With r²SCAN + dilute-defect thermodynamics, we obtain for the Al-Ta compound Al3Ta (I4/mmm, No. 139) (off-stoichiometric, +0.2 at.% Ta, Strukturbericht D0_22) (remark: this method missed its lab check on diffusion in compounds; a lower path may exist) a Q_eff for c-axis diffusion via divacancies at 300 °C, E_f + Em of 7.34 eV.
Calculations on the Al-Zr compound Al3Zr (Pm-3m, No. 221) (off-stoichiometric, +0.2 at.% Al) with RPBE + dilute-defect thermodynamics (remark: the same calculation in r2SCAN missed its lab check on diffusion in compounds; a lower path may exist) yield an effective activation energy for divacancy-mediated diffusion at 300 °C (formation + migration) of 2.93 eV.
Calculations on the Ni-Al compound Ni5Al3 (Cmmm, No. 65) (0.2 at.% Al excess, a < b) with PBEsol + dilute-defect thermodynamics (remark: the same calculation in r2SCAN missed its lab check on diffusion in compounds; a lower path may exist) yield a Q_eff for c-axis diffusion via divacancies at 300 °C, E_f + Em of 3.77 eV and an effective diffusion activation energy, interstitial Al, c direction, 300 °C, including formation and migration contributions of 5.19 eV.
With r²SCAN + dilute-defect thermodynamics, we obtain for AuAl2 (Fm-3m) (0.2 at.% excess Au) (remark: this method missed its lab check on diffusion in compounds; a lower path may exist) an effective activation energy for divacancy-mediated diffusion at 300 °C (formation + migration) of 5.15 eV.
With PBEsol + dilute-defect thermodynamics, we obtain for PtAl (P213) (0.2 at.% excess Pt) (remark: the same calculation in r2SCAN missed its lab check on diffusion in compounds; a lower path may exist) an effective activation energy for divacancy-mediated diffusion at 300 °C (formation + migration) of 4.23 eV.